DFT results

Formula; Case; Method; Remark; Result
dried amorphous SiO2 substrate with exposed, strained silicon sites and 1.4 × 10¹⁴ free OH groups per cm²; C atom (bonded to 4 C) of intact adsorbed tBuCOOH, surface coverage 0.69 nm⁻²; HSE06 ΔSCF on r²SCAN+rVV10 geometries; "its lab check passed, but had no case like this; one small patch, and a learned potential made the glass; the surface is metastable, as it has a lower form; at best metastable, as a reacted form is lower"; E_B(C 1s) (adsorbate-free surface E_vac = 0, calibrated to one experimental line) 292.16 eV
0.25 ML O(hcp)/Ru(0001)-(2×2); "C atom (bonded to 3 H and Si; C-Si 1.90 Å) of intact adsorbed SiMe4, surface coverage 0.99 nm⁻²"; RPBE ΔSCF on r²SCAN+rVV10 geometries; its lab check passed, but had no case like this; E_B(C 1s) (E_F = 0, calibrated to one experimental line) 283.52 eV
(110) surface of molybdenum with a 2×1 superstructure of oxygen in threefold hollows at half-monolayer coverage; C atom (bonded to 3 H and C) of intact adsorbed EtCOOH, surface coverage 0.89 nm⁻²; r²SCAN ΔSCF on r²SCAN+rVV10 geometries; its lab check passed, but had no case like this; E_B(C 1s) (E_F = 0, calibrated to one experimental line) 285.29 eV
fluorinated (-111) facet of m-HfO2 (θ_F = 18.3 nm⁻²); "C atom (bonded to 3 H and Si; one of 3 alike) of intact adsorbed SiMe3Cl, surface coverage 0.76 nm⁻²"; PBEsol ΔSCF on r²SCAN+rVV10 geometries; "its lab check passed, but had no case like this; the surface is metastable, as it has a lower form; a bond of the surface opens"; E_B(C 1s) (adsorbate-free surface E_vac = 0, calibrated to one experimental line) 290.93 eV
hydroxylated α-Al2O3(0001) slab carrying 15.3 bridging OH groups per square nanometer of surface; "C atom (in C5HF6O2, which has no bond to the surface; bonded to 3 F and C; one of 2 alike) of reacted hexafluoroacetylacetone (enol) (split into C5HF6O2 (with no bond to the surface) and H (on O)), surface coverage 0.73 nm⁻²"; PBEsol ΔSCF on r²SCAN+rVV10 geometries; "its lab check passed, but had no case like this; other products may be lower"; E_B(C 1s) (adsorbate-free surface E_vac = 0, calibrated to one experimental line) 296.30 eV
Si(111), with one OH on each top Si atom; "C atom (in C3H9Si; bonded to 3 H and Si; one of 3 alike) of the adsorbed product of the step O-H* + SiMe3(NMe2) → O-SiMe3* + HNMe2, coverage 0.87 per nm²"; r²SCAN ΔSCF on r²SCAN+rVV10 geometries; "its lab check passed, but had no case like this; an idealized termination; the product may have lower forms"; E_B(C 1s) (adsorbate-free surface E_vac = 0, calibrated to one experimental line) 288.53 eV